Simulation summary

AuAsTe [Cm, #8] was studied in r²SCAN+D3(BJ), where its a-axis length equals 7.909 angstrom, its cell parameter along the b axis equals 6.199 angstrom, its unit-cell edge length c equals 6.311 angstrom, its density equals 9.056 g/cm3, its average distance from each atom to its closest neighbor equals 2.573 angstrom and its β (conventional cell) equals 108.7 deg.
Within DFT (PBEsol), Sc2O3 (scandium(III) oxide) [R-3, #148] is found to have a calculated electronic band gap of 4.10 eV. In the lab, Sc2O3 (bixbyite, Ia-3) shows a band gap of 6.3 eV.